First-principles data

perovskite CaTiO3 with 1 Ti vacancy and 2 O vacancies in 8 formula units, lowest arrangement found, stress-free, space group P1, pseudocubic axes a ≤ b ≤ c, single domain at 0 K and fixed strain; GGA-PBEsol (remark: the same calculation in r2SCAN+rVV10 missed its lab check; the cell is polar, so this may be a frozen ferroelectric's response; r2SCAN+rVV10 overestimates undoped CaTiO3's permittivity); dielectric constant along c between fields of ±1 MV/cm 75.6; induced polarization at 1 MV/cm in the stiffer direction along the c axis 6.03 μC/cm²; stored energy density U for a 1 MV/cm field in the less polarizable sense of the c axis 2.80 J/cm³; ΔP_c at 1 MV/cm (E ∥ c, softer sense) 7.19 μC/cm²; electrostatic energy density stored under a field of 1 MV/cm applied in the softer sense of the c axis 3.29 J/cm³
rutile TiO2 with 1 Ti replaced by Sr and 2 O by F in a supercell of 16 formula units, most stable configuration found, fully relaxed cell, P1 symmetry, parent rutile axes a ≤ b, monodomain response at 0 K and fixed strain; GGA-PBEsol (remark: the same calculation in r2SCAN+rVV10 missed its lab check; the rutile cell can't hold a distortion that may lower it; the field probably drives it into or near another form; the cell is polar, so this may be a frozen ferroelectric's response; undoped rutile TiO2 comes out much too soft); dielectric constant along c between fields of ±1 MV/cm 317; induced polarization at 1 MV/cm in the stiffer direction along the c axis 20.45 μC/cm²; stored energy density U for a 1 MV/cm field in the less polarizable sense of the c axis 9.61 J/cm³; ΔP_c at 1 MV/cm (E ∥ c, softer sense) 35.44 μC/cm²; electrostatic energy density stored under a field of 1 MV/cm applied in the softer sense of the c axis 18.85 J/cm³
layered perovskite Sr3Ti2O7 (Ruddlesden-Popper type) with Hf occupying 1 of the Ti sites in every 2 formula units, stress-free, space group C2, the ideal Ruddlesden-Popper cell's axes a ≤ b, single domain at 0 K and fixed strain; r2SCAN+rVV10 with PBEsol's Born charges and ε∞ (remark: this method missed its lab check; the cell is polar, so this may be a frozen ferroelectric's response); large-signal permittivity along b over ±1 MV/cm 99.1; change in polarization along b on applying 1 MV/cm 8.69 μC/cm²; energy-storage density W at E = 1 MV/cm (E ∥ b) 3.58 J/cm³
SrTiO3 (perovskite), (110) film clamped to the lattice of SrRuO3, space group Cc, pseudocubic axes a ≤ b, single domain at 0 K and fixed strain; r2SCAN+rVV10 with PBEsol's Born charges and ε∞ (remark: this method missed its lab check; functionals disagree on how polar it is; seems to include a switch that may be irreversible; the cell is polar, so this may be a frozen ferroelectric's response; its symmetry isn't settled; omits the quantum motion that keeps real SrTiO3 non-polar); out-of-plane dielectric constant between fields of ±1 MV/cm 278; change in out-of-plane polarization from 0 to 1 MV/cm, for the stiffer sign of the field 13.23 μC/cm²; stored energy density U (E = 1 MV/cm, out of plane, stiffer polarity) 5.16 J/cm³
superlattice of alternating (001) layers of anatase TiO2 and SiO2, 2 and 2 cation planes in turn, stress-free, space group P21/m, the ideal anatase cell's axes a ≤ b, single domain at 0 K and fixed strain; GGA-PBEsol (remark: the same calculation in r2SCAN+rVV10 missed its lab check); secant permittivity along the layer normal between ±1 MV/cm 10.8; field-induced out-of-plane polarization at 1 MV/cm 0.87 μC/cm²; dielectric energy density under a field of 1 MV/cm applied normal to the layers 0.43 J/cm³
RP Sr2TiO4, (001)-oriented single-domain I4/mmm film, misfit strain u_m = -2%, parent RP axes ordered a ≤ b, 0 K, fixed-strain boundary conditions; DFT-LDA (remark: the same calculation in r2SCAN+rVV10 missed its lab check); out-of-plane dielectric constant between fields of ±1 MV/cm 21.5; through-thickness polarization induced by a 1 MV/cm field 1.82 μC/cm²; energy stored per unit volume at a through-thickness field of 1 MV/cm 0.91 J/cm³
anatase TiO2, (112) film at +0.5% biaxial strain, space group C2/c, the ideal anatase cell's axes a ≤ b, single domain at 0 K and fixed strain; GGA-PBEsol (remark: the same calculation in r2SCAN+rVV10 missed its lab check); out-of-plane dielectric constant between fields of ±1 MV/cm 54.0; through-thickness polarization induced by a 1 MV/cm field 4.69 μC/cm²; energy stored per unit volume at a through-thickness field of 1 MV/cm 2.33 J/cm³
rutile TiO2 with 2 Y for Ti and 1 O vacancy in 8 formula units, lowest arrangement found, (101) film clamped to the lattice of IrO2, space group P1, the ideal rutile cell's axes, single domain at 0 K and fixed strain; GGA-PBEsol (remark: the same calculation in r2SCAN+rVV10 missed its lab check; the rutile cell is partly reconstructed; the cell is polar, so this may be a frozen ferroelectric's response; undoped rutile TiO2 comes out much too soft); out-of-plane dielectric constant between fields of ±1 MV/cm 50.5; change in out-of-plane polarization from 0 to 1 MV/cm, for the stiffer sign of the field 4.30 μC/cm²; stored energy density U (E = 1 MV/cm, out of plane, stiffer polarity) 2.12 J/cm³
perovskite-type SrHfO3 with 1 Sr on the Hf sublattice and 1 vacancy on the O sublattice per 8 formula units, minimum-energy configuration among those sampled, fully optimized, P1 symmetry, a ≤ b ≤ c in pseudocubic notation, monodomain, clamped-cell response at 0 K; DFT-LDA (remark: not checked against measurements); large-signal permittivity along b over ±1 MV/cm 28.2; induced polarisation along the b axis at 1 MV/cm, in the stiffer sense 2.39 μC/cm²; b-axis energy storage density (ESD) at 1 MV/cm in the stiffer sense 1.19 J/cm³; electric-field-induced polarisation under 1 MV/cm in the more polarisable sense of the b axis 2.43 μC/cm²; charged energy density for a b-axis field of 1 MV/cm with the dielectrically softer polarity 1.22 J/cm³
perovskite cell of 4 SrTiO3 units with 3 of its strontium atoms replaced by barium, lowest arrangement found, (001) film clamped to the lattice of SrRuO3, space group P4mm, pseudocubic axes a ≤ b, single domain at 0 K and fixed strain; DFT-LDA (remark: the same calculation in r2SCAN+rVV10 missed its lab check; for one orientation of the dopants; the cell is polar, so this may be a frozen ferroelectric's response; omits the quantum motion that keeps real SrTiO3 non-polar); out-of-plane dielectric constant between fields of ±1 MV/cm 37.3; change in out-of-plane polarization from 0 to 1 MV/cm, for the stiffer sign of the field 2.98 μC/cm²; stored energy density U (E = 1 MV/cm, out of plane, stiffer polarity) 1.45 J/cm³
rutile-type TiO2, (111) film clamped to the lattice of MoO2, space group C2/c, the ideal rutile cell's axes a ≤ b, single domain at 0 K and fixed strain; GGA-PBEsol (remark: the same calculation in r2SCAN+rVV10 missed its lab check; undoped rutile TiO2 comes out much too soft); out-of-plane dielectric constant between fields of ±1 MV/cm 122; through-thickness polarization induced by a 1 MV/cm field 10.67 μC/cm²; energy stored per unit volume at a through-thickness field of 1 MV/cm 5.24 J/cm³
anatase TiO2 with 4 F for O and 1 Ti vacancy in 16 formula units, lowest arrangement found, stress-free, space group C2, the ideal anatase cell's axes a ≤ b, single domain at 0 K and fixed strain; GGA-PBEsol (remark: the same calculation in r2SCAN+rVV10 missed its lab check); large-signal permittivity along b over ±1 MV/cm 61.2; induced polarisation along the b axis at 1 MV/cm, in the stiffer sense 5.17 μC/cm²; b-axis energy storage density (ESD) at 1 MV/cm in the stiffer sense 2.53 J/cm³; electric-field-induced polarisation under 1 MV/cm in the more polarisable sense of the b axis 5.49 μC/cm²; charged energy density for a b-axis field of 1 MV/cm with the dielectrically softer polarity 2.73 J/cm³
rutile-phase TiO2 containing 1 Mg in place of Ti and 1 vacant O site per 8 formula units, lowest-energy ordering identified, epitaxial (110) film strained biaxially by +2%, P1, parent rutile axes with a ≤ b, single-domain state at T = 0 K, strain held fixed; r2SCAN+rVV10 with PBEsol's Born charges and ε∞ (remark: this method missed its lab check; for one orientation of the dopants; the cell is polar, so this may be a frozen ferroelectric's response; undoped rutile TiO2 comes out much too soft); out-of-plane dielectric constant between fields of ±1 MV/cm 49.0; change in out-of-plane polarization from 0 to 1 MV/cm, for the stiffer sign of the field 4.16 μC/cm²; stored energy density U (E = 1 MV/cm, out of plane, stiffer polarity) 2.05 J/cm³
zinc- and fluorine-doped TiO2 anatase (1 Zn in place of titanium and 2 F in place of oxygen in 8 formula units), lowest in energy of the arrangements tried, relaxed to σ_ij = 0, P-42m space group, ideal anatase frame with a ≤ b, one domain, fixed-strain response at 0 K; DFT-LDA (remark: the same calculation in r2SCAN+rVV10 missed its lab check); large-signal permittivity along b over ±1 MV/cm 47.0; change in polarization along b on applying 1 MV/cm 4.07 μC/cm²; energy-storage density W at E = 1 MV/cm (E ∥ b) 2.01 J/cm³
rutile TiO2 with 1 Be for Ti and 2 Ta for Ti in 16 formula units, lowest arrangement found, stress-free, space group Cm, the ideal rutile cell's axes a ≤ b, single domain at 0 K and fixed strain; r2SCAN+rVV10 with PBEsol's Born charges and ε∞ (remark: this method missed its lab check; the rutile cell is partly reconstructed; the rutile cell can't hold a distortion that may lower it; the cell is polar, so this may be a frozen ferroelectric's response; undoped rutile TiO2 comes out much too soft); dielectric constant along c between fields of ±1 MV/cm 162; induced polarization along c at 1 MV/cm 14.23 μC/cm²; energy storage density at 1 MV/cm along c 6.75 J/cm³
perovskite cell of 4 SrTiO3 units with 3 of its strontium atoms replaced by barium, lowest arrangement found, (001) film at -2% biaxial strain, space group P4mm, pseudocubic axes a ≤ b, single domain at 0 K and fixed strain; GGA-PBEsol (remark: the same calculation in r2SCAN+rVV10 missed its lab check; for one orientation of the dopants; the cell is polar, so this may be a frozen ferroelectric's response; omits the quantum motion that keeps real SrTiO3 non-polar); out-of-plane dielectric constant between fields of ±1 MV/cm 27.2; change in out-of-plane polarization from 0 to 1 MV/cm, for the stiffer sign of the field 2.25 μC/cm²; stored energy density U (E = 1 MV/cm, out of plane, stiffer polarity) 1.10 J/cm³